Computed values

Ca6AlSbO2 (Fm-3m, #225), (211) facet
functional: r2SCAN meta-GGA
surface formation energy: 0.9 J/m^2

BaPtP (P-6m2), (11-21) surface
functional: r2SCAN meta-GGA
surface formation energy: 0.7 J/m^2

LaBSe3 (P21/c, #14), (10-1) facet
functional: r²SCAN+rVV10
surface formation energy: 0.4 J/m^2

Zr2Ir intermetallic (I4/mmm, #139), (105) facet
functional: DFT (PBE)
surface formation energy: 1.8 J/m^2

GdFeO3-type NaPaO3, (010) facet, a different cut
functional: r²SCAN+rVV10
remark: may be polar
surface formation energy: 1.7 J/m^2

lanthanum palladium selenide (LaPd3Se4) (Pm-3n, #223), (211) facet
functional: r²SCAN+rVV10
surface formation energy: 0.9 J/m^2

IrB (P-6m2), (10-10) surface
functional: r²SCAN+rVV10
surface formation energy: 2.4 J/m^2

lanthanum copper tin sulfide (La3CuSnS7) (P63, #173), (20-21) facet
functional: r2SCAN meta-GGA
surface formation energy: 0.7 J/m^2

C15 CeOs2, (111) facet
functional: DFT (PBE)
surface formation energy: 1.9 J/m^2

ThRh intermetallic (Cmcm, #63), (010) facet
functional: DFT (PBE)
surface formation energy: 1.0 J/m^2

sodium thallium fluoride (NaTl2F4) (C2/m, #12), (110) facet
functional: r²SCAN+rVV10
surface formation energy: 0.4 J/m^2

dysprosium lutetium sulfide (DyLuS3) (Pnma, #62), (001) facet
functional: r2SCAN meta-GGA
surface formation energy: 0.9 J/m^2

lutetium mercury sulfide (Lu2HgS4) (Pnma, #62), (101) facet
functional: r²SCAN+rVV10
surface formation energy: 0.8 J/m^2

Li2SrIr intermetallic (R-3m, #166), (01-15) facet
functional: r2SCAN meta-GGA
surface formation energy: 0.1 J/m^2

lead tin sulfide (PbSn2S6) (P-31m, #162), (0001) facet
functional: r²SCAN+rVV10
surface formation energy: 0.1 J/m^2

Ni2Si (Pnma), (102) surface, no spin
functional: r2SCAN meta-GGA
surface formation energy: 2.2 J/m^2

LaThB2C2 (P2/m, #10), (11-1) facet
functional: r2SCAN meta-GGA
surface formation energy: 0.9 J/m^2

BaMg2Bi2 (P-3m1), (01-12) surface
functional: r²SCAN+rVV10
surface formation energy: 0.6 J/m^2

C15 Au2Bi, (111) facet
functional: DFT (PBE)
remark: perhaps lowered by a distortion
surface formation energy: 0.7 J/m^2

thorium rhodium carbide (ThRhC2) (Amm2, #38), (100) facet
functional: r2SCAN meta-GGA
surface formation energy: 1.8 J/m^2

barium tin sulfide (BaSnS3) (Pnma, #62), (111) facet
functional: r²SCAN+rVV10
surface formation energy: 0.6 J/m^2

Ca2DySi3 (Cmcm), (010) surface
functional: r2SCAN meta-GGA
surface formation energy: 0.6 J/m^2

KBePS4 (I-4, #82), (110) facet
functional: r²SCAN+rVV10
remark: perhaps lowered by a distortion
surface formation energy: 0.3 J/m^2

BaAl4 intermetallic (I4/mmm, #139), (110) facet
functional: r²SCAN+rVV10
surface formation energy: 1.1 J/m^2

Na2Ti2As2H (I4/mmm, #139), (001) facet
functional: r²SCAN+rVV10
surface formation energy: 0.4 J/m^2

Ba2Rh3In intermetallic (R-3m, #166), (10-11) facet
functional: r2SCAN meta-GGA
surface formation energy: 0.7 J/m^2

platinum silicide (Pt3Si) (I4/mcm, #140), (101) facet
functional: r2SCAN meta-GGA
surface formation energy: 1.4 J/m^2

rock-salt CeN, (100) facet
functional: DFT (PBE)
surface formation energy: 0.9 J/m^2

nickel platinum silicide (NiPtSi) (Pnma, #62), (112) facet, spin-paired calculation
functional: r2SCAN meta-GGA
surface formation energy: 1.7 J/m^2

cesium scandium arsenide (Cs3ScAs2) (Ibam, #72), (100) facet
functional: r²SCAN+rVV10
surface formation energy: 0.2 J/m^2

cesium calcium tin chloride (Cs5Ca2Sn2Cl13) (I4mm, #107), (001) facet, a different cut
functional: r²SCAN+rVV10
surface formation energy: 0.2 J/m^2

barium rhodium boride (Ba3Rh7B6) (F222, #22), (110) facet
functional: r2SCAN meta-GGA
surface formation energy: 1.2 J/m^2